## pristine rhodium (111) substrate, surface Rh atom (bonded to H and 9 Rh; level with the adsorbate-free surface's top heavy atom; one of 6 alike) beside reacted GeH4 (split into GeH (on Rh) and 3 × H (on Rh)), 1.01 nm⁻² coverage
PBEsol ΔSCF on r²SCAN+rVV10 geometries results
remark: its lab check passed, but had no case like this; other products may be lower
Rh 3d5/2 binding energy (referenced to the Fermi level, calibrated to one measured line): 306.82 eV
binding energy offset of the rhodium 3d5/2 photoemission peak from the substrate's own peak: -0.40 eV